Task: estimate the HSE06 ΔSCF on r2SCAN geometries result for an O atom (of a hydroxyl; neighbours Ga at 1.83 Å (which has 4 O), Ga at 2.03 Å (6 O); H at 0.978 Å; 0.98 Å from the defect) at interstitial H (charge -1; as a hydroxyl; nearest metals Ga at 2.3 Å, Ga at 2.5 Å, Ga at 2.7 Å, Ga at 2.8 Å and Ga at 3.0 Å) in am-Ga2O3 (remark: a learned potential made the glass; metals trap two of the electrons; includes a lasting rearrangement of the glass; without the cell's charged background, about 0.2 eV higher per unit of positive charge).
Answer: core-level O 1s binding-energy shift (relative to its element's mean in the defect-free film) 0.96 eV

Task: estimate the r2SCAN ΔSCF result for an O atom (of a hydroxyl; neighbours Ga at 1.99 Å (which has 4 O), In at 2.25 Å (5 O), In at 2.30 Å (6 O); H at 1.025 Å; 1.02 Å from the defect) at interstitial H (charge -1; as a hydroxyl; nearest metals In at 2.6 Å, In at 2.7 Å, Ga at 2.7 Å, In at 2.8 Å and In at 3.0 Å) in non-crystalline In–Ga–Zn oxide with [In]:[Ga]:[Zn] = 2:1:2 (remark: a learned potential made the glass; it may ionize in a larger cell; metals trap two of the electrons, and in HSE06 such forms are almost never as stable as charge +1; includes a lasting rearrangement of the glass; without the cell's charged background, about 0.2 eV higher per unit of positive charge).
Answer: core-level O 1s binding-energy shift (relative to its element's mean in the defect-free film) 1.22 eV

Task: estimate the LAK ΔSCF on r2SCAN geometries result for an O atom (neighbours In at 2.07 Å (which has 5 O), In at 2.23 Å (6 O), In at 2.27 Å (6 O), In at 2.39 Å (5 O); 2.26 Å from the defect) at an O vacancy (charge +2; the missing O was bonded to 3 In and 1 Ga; nearest metals In at 2.2 Å, In at 2.3 Å, Ga at 2.4 Å, In at 2.5 Å and In at 3.3 Å) in non-crystalline In–Ga–Zn oxide with [In]:[Ga]:[Zn] = 2:1:1 (remark: not checked against measurements; a learned potential made the glass; without the cell's charged background, about 0.2 eV higher per unit of positive charge).
Answer: core-level O 1s binding-energy shift (relative to its element's mean in the defect-free film) 0.15 eV

Task: estimate the HSE06 ΔSCF on r2SCAN geometries result for an O atom (neighbours Zn at 1.94 Å (which has 4 O), In at 2.14 Å (5 O), In at 2.18 Å (6 O), In at 2.32 Å (4 O); 3.45 Å from the defect) at an O vacancy holding one H (charge -1; as H on metal; the missing O was bonded to 2 In and 2 Zn; nearest metals Zn at 1.5 Å, In at 1.7 Å, Zn at 2.1 Å, In at 2.5 Å and In at 3.5 Å) in non-crystalline In–Ga–Zn oxide with [In]:[Ga]:[Zn] = 2:1:3 (remark: not checked against measurements; a learned potential made the glass; it may ionize in a larger cell; metals trap two of the electrons, and in HSE06 such forms are almost never as stable as charge +1; without the cell's charged background, about 0.2 eV higher per unit of positive charge).
Answer: core-level O 1s binding-energy shift (relative to its element's mean in the defect-free film) -0.02 eV

Q: What does r2SCAN ΔSCF give for an O atom (neighbours Ga at 1.92 Å (which has 4 O), Ga at 2.00 Å (5 O), In at 2.32 Å (6 O), In at 2.34 Å (6 O); 2.5 Å from the defect) at an O vacancy (charge +2; the missing O was bonded to 3 In and 1 Ga; nearest metals In at 2.0 Å, In at 2.0 Å, Ga at 2.2 Å, In at 2.6 Å and Ga at 3.7 Å) in amorphous In-Ga-O with In:Ga = 3:1 (remark: not checked against measurements; a learned potential made the glass; without the cell's charged background, about 0.2 eV higher per unit of positive charge)?
A: The core-level O 1s binding-energy shift (relative to its element's mean in the defect-free film) is 0.54 eV.

Q: What does PBEsol ΔSCF on r2SCAN+rVV10 geometries give for an O atom (bonded to Mo) of intact adsorbed MoOCl4 on hydroxylated anatase TiO2(001) at a terminal OH coverage of 4.7 nm⁻² (surface coverage 0.78 nm⁻²) (remark: not checked against measurements; the real surface's full reconstruction is left out; less sure, as electrons probably drifted into a level that the hole pulls down)?
A: The core-level O 1s binding-energy shift (relative to O bonded to Mo in gaseous MoOCl4) is -1.66 eV.

Task: estimate the RPBE ΔSCF on r2SCAN+rVV10 geometries result for an O atom (bonded to C; one of 3 alike) of intact adsorbed tricarbonyl(1,3-cyclohexadiene)ruthenium on pristine copper (111) substrate (surface coverage 1.14 nm⁻²) (remark: not checked against measurements; partly dissociated, with a bond stretched by over 18%; at best metastable, as a reacted form is lower).
Answer: core-level O 1s binding-energy shift (relative to O bonded to C in gaseous Ru(chd)(CO)3, after adding the adsorbate-free surface's work function) -2.50 eV

Task: estimate the HSE06 ΔSCF on r2SCAN geometries result for an O atom (of a hydroxyl; neighbours Zn at 2.00 Å (which has 4 O), Zn at 2.06 Å (4 O), Ga at 2.12 Å (3 O); H at 0.996 Å; 1.0 Å from the defect) at interstitial H (charge -1; as a hydroxyl; nearest metals Zn at 2.5 Å, Ga at 2.5 Å, Zn at 2.6 Å, Ga at 2.7 Å and Zn at 2.8 Å) in amorphous Ga-Zn oxide (Ga:Zn = 1:2) (remark: a learned potential made the glass; it may ionize in a larger cell; metals trap two of the electrons, and in HSE06 such forms are almost never as stable as charge +1; without the cell's charged background, about 0.2 eV higher per unit of positive charge).
Answer: core-level O 1s binding-energy shift (relative to its element's mean in the defect-free film) 0.89 eV

Q: What does r2SCAN ΔSCF on r2SCAN+rVV10 geometries give for an O atom (bonded to C; O-C 1.14 Å; one of 2 alike) of intact adsorbed Cr(CO)6 on hydroxylated monoclinic HfO2(-111), with 2.3 terminal OH and 2.3 bridging OH per nm² (coverage 0.76 per nm²) (remark: not checked against measurements; a bond of the surface opens; less sure, as electrons probably drifted into a level that the hole pulls down)?
A: The core-level O 1s binding-energy shift (relative to O bonded to C in gaseous Cr(CO)6) is -1.44 eV and the final-state (screening) part of the O 1s shift (relative to O bonded to C in gaseous Cr(CO)6) is -0.99 eV.

Task: estimate the r2SCAN ΔSCF on HSE06 geometries result for an O atom (bonded to 1 H at 1.03 Å, 1 Si at 1.63 Å and 1 Hf at 2.17 Å; bonded to the added H; 0.8 Å into the amorphous SiO2 from the interface) at interstitial H (charge +1; 0.6 Å into the amorphous SiO2 from the interface) in a stack of monoclinic-phase (001) HfO2 on top of a-SiO2 (remark: atoms' shifts narrowly missed their lab check; one small model of the interface).
Answer: core-level O 1s binding-energy shift (relative to the same atom without the defect) 2.64 eV

Task: estimate the HSE06 ΔSCF result for an O atom (bonded to 2 Si at 1.64 to 1.66 Å with an angle of 143°; 1.1 Å from the defect's centre; 2.2 Å into the Si from the interface) at a Si vacancy (charge +2; 2.1 Å into the Si from the interface) in a stack of SiO2 on silicon(001) strained 1.5% in biaxial tension (remark: atoms' shifts narrowly missed their lab check; one small model of the interface; atoms move off their sites).
Answer: core-level O 1s binding-energy shift (relative to the same atom without the defect) 0.65 eV

Task: estimate the RPBE ΔSCF on r2SCAN+rVV10 geometries result for an O atom (in C5H7O2; bonded to C, and to Rh of the surface) of the adsorbed product of the step Cu(acac)2 → Cu(acac)* + acac* on pristine rhodium (111) substrate (surface coverage 1.01 nm⁻²) (remark: not checked against measurements; the product may have lower forms).
Answer: core-level O 1s binding-energy shift (relative to O bonded to 2 H in gaseous H2O, after adding the adsorbate-free surface's work function) -4.71 eV

Q: What does r2SCAN ΔSCF give for Ta incorporated on the Hf sublattice neighboring Al incorporated on the Zr sublattice in ordered Hf0.5Zr0.5O2 (Pc, #7) (polar orthorhombic phase, Hf and Zr in alternate (001) planes, charge -2, atom: O with 1 Al at 1.92 Å, 1 Ta at 1.98 Å and 1 Zr at 2.21 Å, 1.9 Å from the defect) (remark: such values missed their lab check)?
A: The core-level O 1s binding-energy shift (relative to the same site in the perfect crystal) is -0.06 eV, the core-level O 1s binding-energy shift (relative to the mean over O's sites in the perfect crystal) is -0.28 eV, the initial-state part of the O 1s shift (relative to the same site in the perfect crystal) is 0.07 eV and the final-state (screening) part of the O 1s shift (relative to the same site in the perfect crystal) is -0.13 eV.

Task: estimate the LAK ΔSCF on r2SCAN geometries result for an O atom (neighbours Ga at 1.85 Å (which has 4 O), Zn at 1.97 Å (3 O), Zn at 2.04 Å (5 O), Zn at 2.21 Å (4 O); 2.92 Å from the defect) at an O vacancy (charge 0; the missing O was bonded to 1 Ga and 3 Zn; nearest metals Ga at 1.6 Å, Zn at 1.6 Å, Zn at 2.1 Å, Zn at 2.4 Å and Ga at 3.4 Å) in non-crystalline In–Ga–Zn oxide with [In]:[Ga]:[Zn] = 1:3:6 (remark: not checked against measurements; a learned potential made the glass).
Answer: core-level O 1s binding-energy shift (relative to its element's mean in the defect-free film) 0.02 eV

Task: estimate the HSE06 ΔSCF on r2SCAN geometries result for an O atom (neighbours Ga at 1.88 Å (which has 4 O), In at 2.16 Å (5 O), In at 2.19 Å (3 O), In at 2.40 Å (6 O); 2.51 Å from the defect) at an O vacancy holding two H (charge 0; as two H on metals; the missing O was bonded to 2 In and 1 Ga; nearest metals In at 1.8 Å, Ga at 2.0 Å, In at 2.9 Å, Zn at 3.1 Å and In at 3.3 Å) in non-crystalline In–Ga–Zn oxide with [In]:[Ga]:[Zn] = 3:1:1 (remark: not checked against measurements; a learned potential made the glass; includes a lasting rearrangement of the glass).
Answer: core-level O 1s binding-energy shift (relative to its element's mean in the defect-free film) 0.82 eV

Q: What does HSE06 ΔSCF on r2SCAN+rVV10 geometries give for a surface O atom (bonded to 2 La, and to Si of the adsorbate; accepting an H bond from O; level with the adsorbate-free surface's top heavy atom) beside the adsorbed product of the step O-H* + SiH3(NiPr2) → O-SiH3* + HNiPr2 on hydroxyl-terminated hexagonal La2O3(0001) with a surface OH density of 10.0 nm⁻² (surface coverage 0.83 nm⁻²) (remark: its lab check passed, but had no case like this; one of several forms of this termination; the surface is metastable, as it has a lower form; the substrate's O line converged slowly; the product may have lower forms; a little less sure, as it converged slowly)?
A: The core-level O 1s binding-energy shift (relative to the substrate's own line) is 2.13 eV.